Computed values

With DFT-r2SCAN, we obtain for V5Fe in Cmmm an average volume per atom of 12.5 Å^3/atom.
Calculations on cubic RhPt₃ in Pm3̄m (under an applied pressure of 2 GPa) with DFT-HSE06 (remark: without LO-TO splitting) yield a highest-frequency Γ mode without LO–TO splitting of 212 cm-1.
Calculations on cubic Zn₇Zr in Fm3̄m with DFT-HSE06 yield a density of states within about 0.2 eV of the Fermi energy of 0.410 states/eV per atom.
With DFT-PBEsol, we obtain for trigonal In₂PAs in P3m1 a lowest optical phonon frequency at Γ (imaginary shown as negative) of 35.68 cm-1.